DFT results

formula & symmetry & functional & formation enthalpy [eV atom⁻¹] & measured \\
\hline
Mo$_{7}$C$_{2}$ & Cmc2$_{1}$ & DFT-r2SCAN & 0.01 & - \\
VYLiO$_{4}$ & Pnma & r²SCAN+U & -2.97 & - \\
Sn$_{2}$In$_{2}$S$_{5}$ & C2/m & r²SCAN+rVV10 & -0.57 & - \\
MoCrNi6 & P4/mmm & DFT-r2SCAN & -0.01 & - \\
AlNi$_{2}$Fe$_{7}$ & P4/mmm & DFT-r2SCAN & -0.15 & - \\
RuBi$_{3}$Sr$_{2}$O$_{12}$ & C2/m & DFT-r2SCAN & -1.53 & - \\
bixbyite In2O3 & Ia-3 & DFT-HSE06 & -1.63 & formation enthalpy = -925.79 kJ/mol (cubic, 298.15 K) \\
WAu$_{2}$SiTe$_{5}$ & R3m & r²SCAN+rVV10 & -0.06 & - \\
MoNa$_{4}$O$_{4}$ & Cmcm & DFT-r2SCAN & -1.74 & - \\
Sc$_{2}$CS & R$\bar{3}$m & r²SCAN+rVV10 & -1.58 & - \\
AlHgSiSb$_{3}$ & C222$_{1}$ & r²SCAN+rVV10 & 0.02 & - \\
Ag2Sn2Te3 & P21/c & r²SCAN+rVV10 & -0.10 & - \\
Zn$_{4}$BaO$_{5}$ & I4/mcm & DFT-r2SCAN & -1.72 & - \\
SnFeNiMgSe$_{4}$ & Pma2 & r²SCAN+rVV10 & -0.59 & - \\
YAu3O6 & C2/c & DFT-r2SCAN & -1.13 & - \\
CaMgGe & Pnma & DFT-r2SCAN & -0.66 & - \\
IrInFeS$_{5}$ & C2/m & r²SCAN+rVV10 & -0.58 & - \\
CoMn$_{3}$Sb$_{5}$ & Cmc2$_{1}$ & r²SCAN+rVV10 & -0.13 & - \\
WNbS$_{5}$ & Pm & r²SCAN+rVV10 & -0.91 & - \\
Sc4ZrN2 & R3m & DFT-r2SCAN & -1.20 & - \\
Sr4FeCuZn2Ge4 & P3m1 & DFT-r2SCAN & -0.49 & - \\
Co$_{2}$Sr$_{3}$O$_{5}$Br$_{2}$ & C2 & HSE06+D3 & -2.18 & - \\
NbCu$_{3}$O$_{4}$ & P6$_{3}$ & DFT-r2SCAN & -1.40 & - \\
Zr$_{3}$C$_{2}$Sb & P6$_{3}$/mmc & DFT-r2SCAN & -0.95 & - \\